Calculated properties

Within harmonic transition-state theory on rev-vdW-DF2, the TaCl<sub>5</sub>* → TaCl<sub>4</sub>* + Cl* step on Si-terminated TaSi<sub>2</sub>(10-12) at a N(CH<sub>3</sub>)<sub>2</sub> precoverage of 3.9 nm⁻² (1.53 nm² cell) (remark: this method missed its lab check on clean surfaces' barriers; the layer rearranges into a higher form than its reference, and a lower one may exist; the barrier may be far too high, as the top wasn't joined to the reactant; no saddle, as the path falls straight to the products; may be too fast, as any rise to the separated fragments isn't counted) is found to have a base-10 logarithm of the forward reaction rate constant in s⁻¹ at 200 °C of -2.1, a base-10 logarithm of the forward reaction rate constant in s⁻¹ at 300 °C of 0.2, a base-10 logarithm of the forward reaction rate constant in s⁻¹ at 400 °C of 1.8 and a log10 γ (reaction probability per gas-phase collision with the surface, no blocking by the layer, 300 °C) of -11.1.
Within harmonic transition-state theory on RPBE//rev-vdW-DF2, the reaction Ti(N(CH3)2)3(Cp)* → Ti(N(CH3)2)3* + (Cp)* on Si-terminated C54-TiSi2(111) precovered with 8.8 Cl per nm² (1.82 nm² cell) (remark: the surface itself rearranges; the layer rearranges into a lower form than its reference; an adsorbed state may be short-lived; counts from the reactant's rearranged layer; may include a further rebuilding of the surface; a lower path may have been missed; may be too fast, as any rise to the separated fragments isn't counted; the reactant is unbound in this method, so this means little) is found to have a base-10 logarithm of the forward reaction rate constant in s⁻¹ at 200 °C of -6.9, a base-10 logarithm of the forward reaction rate constant in s⁻¹ at 300 °C of -3.3 and a base-10 logarithm of the forward reaction rate constant in s⁻¹ at 400 °C of -0.8.
Within GGA-PBEsol, Ti_Si at the CoSi<sub>2</sub>(111) (Si-terminated)/TaN(0001) (WC-type, N-terminated) coincidence interface (one solute atom per 0.86 nm², matched at 7:12 surface cells, rotated by 10.9°, TaN strained by -2.2% and -2.2%) (remark: the same calculation in r2SCAN missed its lab check; an idealized interface, with no sites tried inside the TaN; a lower structure may exist; the clean interface may be only metastable; the conductor would break within itself first; the fracture surfaces are metastable) is found to have a Δ(2γ_int) per solute atom in the Rice-Wang model, solute on the CoSi<sub>2</sub> fracture surface (negative = embrittling) of 1.84 eV.
Within DD-r2SCAN, a C-on-O substitution (C<sub>O</sub>) in polar orthorhombic hafnium oxide (#29) (on the O site with 3 Hf neighbours at a mean 2.10 Å, net spin 0 μB at charge 0 and 1 μB at charge -1, in a metastable form at charge -1) (remark: a lower electronic state was found; such values missed their lab check) is found to have an E<sub>em</sub>^vert (e⁻ capture, initial q = 0) of 0.12 eV, a vertical absorption energy for exciting an electron from the defect at charge -1 to the conduction band of 4.80 eV, a vertical transition energy for radiative hole capture, initial charge state -1 of 2.08 eV and a vertical valence-band-to-defect transition energy, initial charge 0 of 6.75 eV.
A Zr-on-Ga substitution (Zr<sub>Ga</sub>) in zinc blende gallium arsenide (charge 0, spin 1/2, about D2 symmetry, nucleus: Ga with 4 As at 2.45 Å, 8.03 Å from the atom with the most spin, mean of 4 alike) was studied in HSE, where its site spin magnetisation (Voronoi-cell integration) equals 0.001 electrons.
the surface reaction MoCl<sub>5</sub>_ads → MoCl<sub>4</sub>_ads + Cl_ads on Mo(321) with 10.8 × 10¹⁴ cm⁻² of preadsorbed NH (1.11 nm² cell) was studied in rev-vdW-DF2 (remark: this method missed its lab check on clean surfaces' barriers; the saddle has no imaginary mode on a rigid slab; the layer rearranges into a higher form than its reference, and a lower one may exist; the clean surface's value is doubtful), where its change in transition-state energy from the clean surface, with both energies relative to the gas equals 3.45 eV.
Within HSE, a F interstitial (F<sub>i</sub>) in zinc blende aluminum phosphide (#216) (charge -1) is found to have an interatomic separation r(F-Al) for the 2 Al atoms closest to F of 2.02 Å, a 3rd to 4th shortest F–Al interatomic distance of 2.42 Å, a distance between F and its nearest P neighbour of 2.73 Å, an interatomic distance r between F and its 2nd–5th closest P atoms of 2.83 Å and a d(F–P) for the 6th nearest P atom of 2.94 Å.
The reaction Si-C + HCl → Si-Cl + H-C of one molecule with one Si-C bond in hydrogenated amorphous silicon carbide (SiC:H) with 42% H (modelled as Si40C44H60) (at one 1.89 Å bond picked for a low product, with the attacked Si bonded to 4 C, and the leaving C to 1 H and 3 Si at angles of 84°, 113° and 116° to the bond) was studied in transition-state theory on r2SCAN+rVV10 (remark: not checked against measurements; the glass is a bond-switching model; no tunnelling or back reaction), where its log₁₀ A (pre-exponential factor A in s⁻¹, with zero-point correction, 25 °C) equals 14.0, its log10 of the reaction rate constant k in s⁻¹ at 400 °C, starting from the molecular precursor state beside the bond equals 2.3, its base-10 logarithm of the per-bond reaction rate in s⁻¹ under equilibrium with the gas phase (p = 1 bar, T = 400 °C) equals -5.6, its log₁₀ A (pre-exponential factor A in s⁻¹, with zero-point correction, 400 °C) equals 13.4, its log10 of the reaction rate constant k in s⁻¹ at 900 °C, starting from the molecular precursor state beside the bond equals 6.8 and its base-10 logarithm of the per-bond reaction rate in s⁻¹ under equilibrium with the gas phase (p = 1 bar, T = 900 °C) equals -0.7.
Within DD-r2SCAN, a B–Cl defect pair (B<sub>Si</sub>–Cl<sub>C</sub>) in 4H-silicon carbide (#186) (in its lowest form at each charge) (remark: not checked against measurements) is found to have a minimum eigenvalue of the elastic dipole tensor P(q = +1), electron chemical potential at the VBM (positive for a defect that expands the host) of 0.1 eV, a middle principal elastic dipole moment at charge +1, Fermi level at VBM (sign convention: positive expands the crystal) of 6.5 eV and a largest eigenvalue of the defect force-dipole tensor at charge +1, with the Fermi level at the valence band edge (positive when the defect expands the lattice) of 12.9 eV.
An ordered monolayer of the phosphonic acid C10H6F17O3P (R-PO(OH)2 → RPO3H* + ½ H2, R = 1H,1H,2H,2H-perfluorodecyl) on clean Ni(111) (2.75 molecules per nm², 1 per cell) was studied in optB88-vdW on rev-vdW-DF2 geometries (remark: not checked against measurements), where its energy of reaction per attached molecule starting from the unfunctionalised substrate and the gas (negative if downhill) equals -2.35 eV.
Within RPBE ΔSCF on r2SCAN+rVV10 geometries, a Cl atom (in Cl2Si; bonded to Si; one of 2 alike) of reacted SiH2Cl2 (split into Cl2Si (on Pd) and 2 × H (on Pd)) on clean Pd(111) (coverage 0.95 per nm²) (remark: not checked against measurements; other products may be lower) is found to have a Cl 2p3/2 binding energy shift relative to Cl bonded to Si in gas-phase SiH<sub>2</sub>Cl<sub>2</sub> (work function of the adsorbate-free surface added) of -2.64 eV.
an isolated Pd adatom at the A step of stepped Au(111) (square microfacet) was studied in r2SCAN+rVV10, where its d<sub>NN</sub>(Au) at the step foot equals 2.65 Å, its Bader charge at the step's foot equals 0.06 e and its absolute value of the Hirshfeld magnetic moment at the step's foot equals 0.00 μB.
Within PBEsol on r2SCAN+rVV10 geometries, an isolated slab with 6 metal-atom layers built from bulk ferroelectric Pca21 ZrO<sub>2</sub> in the (100) orientation (polar axis c, 1×2 cell, bare, doped with 2 Dy for Zr and 1 O vacancy per 51 Å² cell, dopants in the second cation layer) (remark: not checked against measurements; the doped film is only metastable) is found to have an incorporation energy per Dy dopant from C-type Dy<sub>2</sub>O<sub>3</sub>, with monoclinic ZrO<sub>2</sub> as by-product of 0.392 eV per Dy and a Δ(E<sub>vac</sub>,near − E<sub>vac</sub>,far) on doping (faces near to and far from the dopants) of -0.35 eV.
An ordered monolayer of the carboxylic acid C7H5F9O2 (R-COOH → RCOO* + ½ H2, R = 1H,1H,2H,2H-perfluorohexyl) on bare Ir(111) (3.14 molecules per nm², 2 per cell) was studied in BEEF-vdW on rev-vdW-DF2 geometries (remark: this kind of calculation missed its lab check; such changes were mostly too negative), where its work function shift relative to the uncoated surface equals 0.21 eV.
Within HSE, a Bi-on-Y substitution (Bi<sub>Y</sub>) in cubic yttrium oxide (#206) (on the Y site with 6 O neighbours at a mean 2.28 Å, net spin 0 μB at charge 0 and 1 μB at charge -1) (remark: one charge is never the lowest (negative U); the host also self-traps holes; such values missed their lab check) is found to have a free-to-bound emission linewidth at 0 K (hole capture in charge state -1) of 0.48 eV.
A Ga atom (bonded to 5 O at 1.84 to 2.15 Å) in amorphous oxide of In and Ga in the atomic ratio 1:2 (defect-free, quenched sample 6) was studied in LAK on r2SCAN geometries (remark: such values missed their lab check; a learned potential made the glass), where its gallium-71 quadrupolar coupling C_Q equals -30.9 MHz.
the gas-phase SiCl(CH<sub>3</sub>)<sub>3</sub> + CF<sub>3</sub> → SiCl(CH<sub>2</sub>)(CH<sub>3</sub>)<sub>2</sub> + CHF<sub>3</sub> abstraction transition state (doublet path) was studied in ωB97X-D3(BJ), where its imaginary frequency ν‡ (absolute value) equals 1825 cm⁻¹, its Hirshfeld charge of the first reactant fragment equals 0.04 e and its spin density summed over the first reactant's atoms equals 0.51.
Within r²SCAN, a Zn atom (bonded to 4 O; 2.62 Å from the defect) at an O vacancy with one H 3.3 Å away (charge -1; as H on metal; the missing O was bonded to 3 In and 1 Zn; the metals nearest to the vacant site are In at 1.8 Å, In at 1.9 Å, In at 2.0 Å, In at 3.4 Å and In at 3.5 Å) in amorphous oxide of In and Zn in the atomic ratio 2:1 (remark: not checked against measurements; a learned potential made the glass; metals trap two of the electrons, and in HSE06 such forms are almost never as stable as charge +1; without the cell's charged background, about 0.2 eV higher per unit of positive charge; with the core hole its sign may differ) is found to have an initial-state Zn 1s binding energy relative to the average for zinc in the defect-free film of -0.07 eV and a defect-induced initial-state shift in the Zn 1s binding energy of the same atom of 0.14 eV.
A C-on-Si substitution (C<sub>Si</sub>) in beta-silicon nitride (net spin 1 μB at charge +1 and 0 μB at charge 0) was studied in DD-r2SCAN (remark: such values missed their lab check), where its structural relaxation energy of the q = 0 state from the atomic positions of the q = +1 state equals 1.64 eV.
Within r2SCAN-D4//ωB97X-D3(BJ), the post-reactive complex in the gas-phase abstraction reaction of RuH<sub>2</sub>(PF<sub>3</sub>)<sub>4</sub> with NH<sub>2</sub> to give RuH(PF<sub>3</sub>)<sub>4</sub> and NH<sub>3</sub> (doublet) (remark: not checked against measurements) is found to have an enthalpy at 298 K with respect to the infinitely separated reactants of -142.7 kJ/mol.
Within PBE0-D3(BJ)/SMD//B3LYP-D4, the aqueous cleavage of the Ge-Ge bond of Ge(OH)<sub>3</sub>-GeH<sub>3</sub> (a cluster model of germanium) by HF with H<sub>3</sub>O⁺ (3 further explicit waters, etchant at 1 mol/L, its parts already together, associative path) (remark: this method missed its lab check; the change with temperature is unreliable; ωB97M-V's barriers for Ge and SiGe are far above those from measured etch rates) is found to have a log10 of the Eyring rate constant per bond (s⁻¹) at 80 °C and 1 M preassociated etchant of -14.6.
Within r²SCAN, silver interstitial in amorphous InGaZnO<sub>4</sub> (Fermi level at mid-gap) (remark: not checked against measurements; a learned potential made the glass) is found to have a ground-state charge state of 1 e.
a cluster of 5 manganese atoms on a bare (10-10)-oriented wurtzite ZnO substrate (lowest form found, unreacted with the surface) was studied in rev-vdW-DF2 (remark: the same calculation in r2SCAN+rVV10 missed its lab check; the intact adatom is only metastable; rests on an intact structure that is metastable against reacting with the surface; the flat form isn't level), where its dissociation energy for loss of one atom as an isolated adatom equals 0.24 eV.
Within r2SCAN+rVV10 with PBEsol's Born charges and ε∞, RP-phase Ba<sub>4</sub>Ti<sub>3</sub>O<sub>10</sub> (stress-free, space group Fmm2, the ideal Ruddlesden-Popper cell's axes a ≤ b, single domain at 0 K and fixed strain) (remark: this method missed its lab check; functionals disagree over twofold along one direction; the cell is polar, so this may be a frozen ferroelectric's response) is found to have a smallest eigenvalue of the static dielectric tensor of 37.5, a middle eigenvalue of ε<sub>static</sub> of 37.9 and a highest principal value of the static permittivity tensor of 60.0.